Computed values

We ran HSE06 on a Pb-on-Al substitution in YAlO3 in #62 (1 of 8 replaced) and found that its computed largest energy gap near the Fermi level is 2.851 eV, its computed energy gap between occupied and unoccupied states is 1.287 eV, its total spin moment per cell is 1 Bohr magnetons and its largest local magnetic moment (spin contribution) is 0.331 Bohr magnetons.

When Ca2Pt3PdZn4 in #21 is calculated with N12, the electronic density of states near the Fermi level (within about 0.4 eV) is 0.300 states/eV per atom.